Ti$_{3}$Ba$_{2}$Sb$_{4}$ [Ibam], j: 0.0, double counting: fixed, bands: r2scan, kelvin: 600
functional: r2SCAN+DMFT at 600 K with J = 0 eV and a fixed double counting, paramagnetic
DMFT gap in the paramagnetic phase: 0.0 eV
DFT+DMFT mass enhancement factor: 1.27
Sommerfeld constant per formula unit calculated within DMFT: 26.5 mJ/(mol K²)
largest PM-state long-lived site magnetic moment along one axis calculated with DMFT: 0.21 μB
largest instantaneous local magnetic moment along one axis from DMFT: 1.40 μB